First-principles data

| crystal | space group | case | theory | remark | result |
|---|---|---|---|---|---|
| Si(100)-(2×1):H,OH with one of each on every dimer and all OH along the same edge of the row | - | O atom (in C3HCoNO4; bonded to N, and to Si of the surface) of reacted Co(CO)3(NO) (turned into C3HCoNO4 (with H from the slab, on Si)), coverage 0.85 per nm² | PBEsol ΔSCF on r²SCAN+rVV10 geometries | not checked against measurements; the surface is metastable, as it has a lower form; other products may be lower; less sure, as electrons probably drifted into a level that the hole pulls down | core-level O 1s binding-energy shift (relative to O bonded to N in gaseous Co(CO)3(NO)) -3.85 eV |
| gas-phase formation of Ir(CH3S)F5 and HF from IrF6 and CH3SH by protonolysis | - | - | PBE0-D3(BJ)//ωB97X-D3(BJ) | the same calculation in ωB97M-V missed its lab check on activation energies; one step's saddle wasn't found in DFT; strong spin-orbit coupling is left out | transition-state enthalpy at 298 K (relative to the separated reactants, quartet path, step 2 of 2) 22.7 kJ/mol |
| In-Ga-Zn oxide (amorphous, 3:1:1 metal atomic ratio) | - | In atom (bonded to 5 O and 1 H; to 6 O without the defect; 2.32 Å from the defect) at an O vacancy holding one H (charge +1; as H on metal; the missing O was bonded to 2 In, 1 Ga and 1 Zn; nearest metals Ga at 1.8 Å, Zn at 2.3 Å, In at 2.6 Å, In at 2.9 Å and In at 3.1 Å) | HSE06 on r²SCAN geometries | such values missed their lab check, which had only other elements; a learned potential made the glass | quadrupole coupling C_Q of ¹¹⁵In -276 MHz |
| β-Si3N4 | P63/m | C on Si's site next to Ti on Si's site, net spin 0 μB at charge -2 and 1 μB at charge -3, in a metastable form at charge -2 | DFT-r2SCAN | it has rearranged away from the named sites; such values missed their lab check | relaxation energy (charge -2, from the geometry of charge -3) 0.65 eV; Huang Rhys factor (charge -2, from the geometry of charge -3) 9.3; effective phonon energy (charge -2, along the -2/-3 configuration coordinate) 57 meV; relaxation energy (charge -3, from the geometry of charge -2) 0.65 eV; Huang Rhys factor (charge -3, from the geometry of charge -2) 9.7; effective phonon energy (charge -3, along the -2/-3 configuration coordinate) 54 meV |
| tetragonal TiAl3 intermetallic | I4/mmm, no. 139 | osmium diffusing by the vacancy mechanism, starting from Os on Al's site and a vacancy of Al, whose lowest pair has Os moved to Ti's site | RPBE on r²SCAN geometries | not checked against measurements; the host rearranges differently round the pair and the lone vacancy | solute-vacancy binding energy (positive if they attract) 0.54 eV |
| non-crystalline In-Zn oxide of metal composition In:Zn = 1:1 | - | In atom (bonded to 5 O; 2.69 Å from the defect) at interstitial H (charge +1; as a hydroxyl; nearest metals In at 2.6 Å, In at 2.7 Å, In at 2.8 Å, Zn at 3.0 Å and In at 3.1 Å) | DFT-r2SCAN | such values missed their lab check, which had only other elements; a learned potential made the glass | quadrupole coupling C_Q of ¹¹⁵In -212 MHz; field-gradient asymmetry η 0.45 |
| reaction Cu(hfac)(cod)(g) + 3 AlH3(N(CH3)3)(g) → CuAl2(s) + AlH2(hfac)(g) + cod(g) + 3 N(CH3)3(g) + 7/2 H2(g) | - | cod: 1,5-cyclooctadiene, hfac: hexafluoroacetylacetonate | ωB97M(2) with measured sublimation enthalpies and rev-vdW-DF2's formation energy of the solid | the same calculation in ωB97M-V missed its lab check | reaction enthalpy at 298 K -0.69 eV |
| monoclinic ZrO2 | P21/c | Mg on Zr's site next to Y on Zr's site, charge -1 | DFT-r2SCAN | - | Bader charge of O (one atom 3.1 Å from the defect's centre) -1.37 e; Bader charge of O (mean over 2 atoms 3.2 Å from the defect's centre) -1.32 e; Bader charge of O (mean over 2 atoms 3.9 Å from the defect's centre) -1.37 e; Bader charge of Zr (one atom 4.4 Å from the defect's centre) 2.65 e; Bader charge of Zr (one atom 4.7 Å from the defect's centre) 2.66 e |
| Cl-terminated Ge(110) | - | reaction Ge2H6(g) + Cl* → GeH3* + GeH3Cl(g) (exchange with a surface group; the two bonds swap partners) at a surface Ge atom, 1.36 nm² cell | RPBE//r²SCAN+rVV10 | not checked against measurements; includes the strain of a crowded layer | adsorption energy before reaction (negative if bound) 0.14 eV; reaction energy (from the separated reactants to the separated products, at the best site found) -0.27 eV |
| rutile SnO2 | - | Y(Sn) defect, charge 0, spin 1/2, about Cs symmetry, nucleus: Sn with 6 O at 1.99 to 2.14 Å, 2.14 Å from the atom with the most spin | DFT-HSE06 | the isotropic part lacks core polarization | principal ¹¹⁹Sn hyperfine value (smallest in size) 112 MHz; principal ¹¹⁹Sn hyperfine value (middle in size) 117 MHz; principal ¹¹⁹Sn hyperfine value (largest in size) 128 MHz |
| reaction RuCl2(CO)3* → RuCl2(CO)2* + CO* on Al-terminated RuAl(100) whose surface already holds 1.9 CH3CH(CH2)CH3 per nm² | - | 1.07 nm² cell | rev-vdW-DF2 | this method missed its lab check on clean surfaces' barriers; it may split as it lands | activation barrier from the adsorbed reactant 0.79 eV |
| aqueous cleavage of the B-O bond of [BF3-OSiH3]⁻ (a cluster model of borosilicate glass) by water (helped by H3PO4) | - | 3 further explicit waters, etchant at 1 mol/L, direct path with no adduct | LC-ωPBE-D3(BJ)/SMD//B3LYP-D4 | this method missed its lab check | Gibbs energy barrier at 25 °C (largest rise from the reactants or any minimum reached first) 138.1 kJ/mol; log10 of the Eyring rate per bond in s⁻¹ (25 °C, 1 mol/L of etchant) -11.4 |
| alpha-GaN | - | nearest-neighbor Ca(Ga)–Mn(Ga) pair, charge +1, spin 1, about Cs symmetry, nucleus: Ga with 4 N at 1.88 to 2.08 Å, 3.31 Å from the atom with the most spin, mean of 2 alike | DD-PBE0 on HSE06 geometries | - | quadrupole coupling eQVzz/h of ⁶⁹Ga 32.4 MHz; net spin on the atom (in its Voronoi cell) 0.006 electrons |
| 12.8 O atoms nm⁻² on initially bare CoSi2(111) ending in a Si-Co-Si trilayer | - | 1.10 nm² cell | r²SCAN+rVV10 | a rebuilt layer, which a real surface needn't reach; from a provisional projection | mean ICOHP of the intact back bonds to Co before the modification (surface Si bonded to 2 O of the added atoms) -2.43 eV; mean ICOHP of the intact back bonds to Co after the modification (surface Si bonded to 2 O of the added atoms) -3.16 eV |
| beta-SiC | - | nearest-neighbor Al(Si)–C(Si) pair, 3C polytype, charge 0, spin 1/2, about Cs symmetry, nucleus: Si with 4 C at 1.86 to 1.94 Å, 1.94 Å from the atom with the most spin, mean of 2 alike | PBEsol on HSE06 geometries | the isotropic part lacks core polarization | isotropic ²⁹Si hyperfine coupling a 12.8 MHz; axial ²⁹Si hyperfine coupling b (A∥ = a + 2b) -1.00 MHz |
| anatase TiO2 with 1 Zn for Ti and 2 F for O in 16 formula units | - | lowest arrangement found, stress-free, space group P-4m2, the ideal anatase cell's axes a ≤ b, single domain at 0 K and fixed strain | DFT-PBEsol | the same calculation in r2SCAN+rVV10 missed its lab check | mean static permittivity 48.2; static permittivity along a 58.7; static permittivity along b 58.7; static permittivity along c 27.4 |
| aqueous cleavage of the Si-P bond in SiF3-PH2 (cluster model of phosphorus-doped silicon) by OH⁻ | - | 3 further explicit waters, etchant at 1 mol/L, associative path | DLPNO-CCSD(T)/CBS//B3LYP-D4 plus ωB97M-V/SMD solvation | this method missed its lab check; the change with temperature is unreliable | log10 of the Eyring rate per bond in s⁻¹ (80 °C, 1 mol/L of etchant) 5.2 |
| tetragonal (P42/nmc) HfO2 with Y on 9.38% of the cation sites and V on 9.38% of the cation sites | - | stress-free, one quasi-random Hf26Y3V3O64 cell | HSE06 on r²SCAN+rVV10 geometries | not checked against measurements | highest filled level relative to the polar Pca21 phase's (aligned at the anions) 0.07 eV; lowest empty level relative to the polar Pca21 phase's (aligned at the anions) 0.25 eV |
| amorphous MgSiO3 | - | reaction Mg-O + NH3 → Mg-NH2 + H-O of one molecule with one Mg-O bond, lowest found in a search over such bonds | PBE0-D3(BJ) on r²SCAN+rVV10 geometries | the same calculation in r2SCAN+rVV10 missed its lab check on reaction energies; a learned potential made the glass; the search is unsure in glasses with a metal; the attacked bond doesn't fully break | reaction energy (from the free gas and the empty glass, negative if favourable) -0.55 eV |
| AlOF (amorphous) | - | ligand transfer F* + SOCl2 → Cl* + SOFCl, which hands Cl to a top Al atom (originally bonded to 4 F and 2 O), 1.39 nm² cell | r²SCAN+rVV10 | one site of one small amorphous model; the starting site has a lower form | zero-point correction to the activation barrier (from the adsorbed state) -0.03 eV; zero-point correction to the transition-state energy (relative to the separated reactants) 0.02 eV; zero-point correction to the adsorption energy before reaction 0.05 eV; zero-point correction to the reaction energy (from the separated reactants to the separated products) 0.00 eV |
| Mo | Im-3m, no. 229 | ordered alloy with Hf substituting for 1 of 16 Mo atoms, neutral Mo15Hf cell of symmetry Pm-3m, in tension along [100], other stresses relaxed | DFT-r2SCAN | - | strain energy (at 1% tensile strain) 1.8 meV/atom; strain energy (at 2.5% tensile strain) 11.1 meV/atom; strain energy (at 5% tensile strain) 42.5 meV/atom; strain energy (at 7.5% tensile strain) 90.2 meV/atom; strain energy (at 10% tensile strain) 150.5 meV/atom; strain energy (at 12.5% tensile strain) 217.5 meV/atom |
| aqueous conversion of [Y(C5H7O2)(OH)(H2O)5]⁺ (square antiprismatic, singlet, ligand bound by 2 carbonyl O) to [Y(C5H7O2)(OH)(H2O)3]⁺ (octahedral, singlet, ligand bound by 2 carbonyl O) | - | balanced by liquid water; ligand, in any protonation state: acetylacetonate | LC-ωPBE-D3(BJ)/SMD//B3LYP-D4 with no outer waters | not checked against measurements | standard Gibbs energy change at 25 °C -3.4 kJ/mol |
| O diffusion along the coincidence interface of Cu(111) with β-Si3N4(0001) | - | matched at 9:1 surface cells, rotated by 0°, Si3N4 strained by -0.3% and -0.3% | RPBE | the same calculation in r2SCAN missed its lab check; an idealized interface | migration barrier of the interstitial O (along [-101]) 2.62 eV; migration barrier of the interstitial O (along [1-21]) 2.62 eV |
| gas-phase protolysis NbH3Cp2 + HCOOH → NbH2(HCOO)Cp2 + H2 | - | - | ωB97M-V//ωB97X-D3(BJ) | this method missed its lab check on transition metals' reaction enthalpies | reaction enthalpy at 298 K -43.7 kJ/mol; Gibbs energy of reaction at 100 °C and 1 bar -24.1 kJ/mol; Gibbs energy of reaction at 200 °C and 1 bar -19.1 kJ/mol; Gibbs energy of reaction at 300 °C and 1 bar -14.5 kJ/mol; Gibbs energy of reaction at 400 °C and 1 bar -10.1 kJ/mol |
| Si-O bond breaking by H2O in the water-solvated SiH2(GeH3)-OH cluster model of SiGe | - | 3 further explicit waters, in pure water, associative path | B3LYP-D4/C-PCM | this method missed its lab check | Gibbs energy rise at 25 °C (between the two points that set ωB97M-V's barrier) 98.7 kJ/mol |
| layered hexagonal AlN alloyed with Mg and Si (16.7% and 16.7% of the cation sublattice, respectively), flat layers imposed | - | clamped to the wurtzite phase's (0001) plane at -3% biaxial strain, one quasi-random Al32Mg8Si8N48 cell | r²SCAN+rVV10 | not checked against measurements | lattice constant a 3.023 Å; lattice constant c 4.921 Å |
| shorted MFM stack of CoAl(110)/o-ZrO2(001) (Pca21)/CoAl(110) | - | 8 cation planes thick, CsCl-type CoAl strained to fit the film, abrupt single-domain model, polarization counted from cubic fluorite | spin-polarized r²SCAN+rVV10 on geometries relaxed without spin | the same calculation in r2SCAN+rVV10 missed its lab check; the electrode is strained by up to 6.5%; sensitive to spin; includes any change in the interface's bonding | change in the electron barrier on polarization switching (pointing away from the electrode minus toward it) -1.22 eV |
| borophosphosilicate glass (Si28B6P4O75, B:P:Si = 3:2:14) | - | reaction B-O + H2S → B-SH + H-O of one molecule with one B-O bond, at one 1.36 Å bond picked as typical, with the attacked B bonded to 3 O, and the leaving O to 1 B and 1 Si at an angle of 137° to the bond | r²SCAN+rVV10 | this method missed its lab check on reaction energies; the glass is a bond-switching model; the attacked bond doesn't fully break | free energy of reaction (each gas at 1 bar, 25 °C) 1.54 eV; free energy of reaction (each gas at 1 bar, 400 °C) 2.21 eV; free energy of reaction (each gas at 1 bar, 900 °C) 3.05 eV |
| gas-phase formation of Ta(CH3)3(NH2)2 and HCl from Ta(CH3)3(NH2)Cl and NH3 by protonolysis | - | - | transition-state theory with Eckart tunneling on PW6B95-D3(BJ)//ωB97X-D3(BJ) | the same calculation in ωB97M-V missed its lab check on rates; a lower saddle may exist | log10 of the rate constant in cm³ molecule⁻¹ s⁻¹ (100 °C, high-pressure limit) -23.9; log10 of the rate constant in cm³ molecule⁻¹ s⁻¹ (200 °C, high-pressure limit) -21.7; log10 of the rate constant in cm³ molecule⁻¹ s⁻¹ (300 °C, high-pressure limit) -20.3; log10 of the rate constant in cm³ molecule⁻¹ s⁻¹ (400 °C, high-pressure limit) -19.2 |
| Be:ZrO2 in the antipolar Pbca phase, 3.12 cation% Be, with compensating V_O on 1.56% of O sites | - | clamped to the polar phase's (111) plane at +2% biaxial strain, in its own lowest orientation, one quasi-random Zr31BeO63 cell | r²SCAN+rVV10 | - | effective coordination number of Be 3.0; mean bond length of Be 1.580 Å; effective coordination number of Zr 6.7; mean bond length of Zr 2.160 Å; effective coordination number of O 3.3; mean bond length of O 2.129 Å |
| abstraction reaction ZrF4 + GeH3 → ZrF3 + GeH3F in the gas phase | - | - | transition-state theory with Eckart tunneling on ωB97M-V//ωB97X-D3(BJ) | not checked against measurements | log10 of the rate constant in cm³ molecule⁻¹ s⁻¹ (100 °C, high-pressure limit) -25.8; log10 of the rate constant in cm³ molecule⁻¹ s⁻¹ (200 °C, high-pressure limit) -22.7; log10 of the rate constant in cm³ molecule⁻¹ s⁻¹ (300 °C, high-pressure limit) -20.9; log10 of the rate constant in cm³ molecule⁻¹ s⁻¹ (400 °C, high-pressure limit) -19.7 |
| c-In2O3 | - | Tc(In) defect, charge +1, spin 3/2, on the In site with 6 O at a mean 2.18 Å, about S6 symmetry, nucleus: Tc with 6 O at 2.04 Å, part of the defect and with the most spin | PBEsol on HSE06 geometries | not checked against measurements | quadrupole coupling eQVzz/h of ⁹⁹Tc -17.5 MHz |